First-principles data

When Ta$_{2}$O$_{5}$ (Cmcm) (T = 600 K) is calculated with DFT (r2SCAN), the lattice thermal conductivity (κ$_{l}$) along [100] is 5.6 W/m·K, the lattice contribution to the b-axis thermal conductivity is 2.4 W/m·K and the lattice thermal conductivity along [001] is 2.4 W/m·K.
When chalcopyrite CuAlSe$_{2}$ is calculated with DFT (r2SCAN), the heat capacity per unit mass at 300 K is 0.373 kJ/(kg K).